Calculated properties

DFT-r2SCAN run on Al5Co2Ta [I4/mmm, tetragonal] finished: net spin moment = 0.0 μ_B/atom
DFT-r2SCAN run on K2S3 [Cmc21, orthorhombic] finished: net spin moment = 0.0 μ_B/atom
DFT-r2SCAN run on GaNiSn [F-43m, cubic] finished: net spin moment = 0.0 μ_B/atom
r2SCAN+U run on tetragonal BaO4W finished: net spin moment = 0.0 μ_B/atom